Calculated properties

Calculations on Sc₂GeSiO₇ (space group Cm, No. 8) (12 GPa) with PBE0 yield a calculated E_g (direct) of 7.668 eV.
Calculations on a two-dimensional structure of ZrPtSSe₃ (ε_biax = +0.75% in plane) with HSE06@PBE yield a calculated E_g (direct) of 1.722 eV.
With r²SCAN+rVV10, we obtain for SnGeSe4 (space group P-3m1) a calculated E_g (direct) of 0.659 eV.
Calculations on SnHf₃O₈ (space group P4/mmm, No. 123) with HSE06@PBE yield a calculated E_g (direct) of 3.174 eV.
With HSEsol, we obtain for LaF₃ (space group Pm3̄m, No. 221) a calculated E_g (direct) of 8.812 eV. Measurements on LaF3 (P-3c1) find a band gap of 9.7 eV.
Calculations on Al₄Sb₃P (space group P4̄3m, No. 215) (under uniaxial strain of +1% in the [111] direction) with HSE06@PBE yield a calculated E_g (direct) of 1.510 eV.
With HSE06@PBE, we obtain for NaZnCO3F (space group P-6m2) a calculated E_g (direct) of 3.902 eV.
Calculations on SnHfS₄ (space group P3̄m1, No. 164) (1 GPa) with GW (G0W0@LDA) yield a calculated E_g (direct) of 2.481 eV.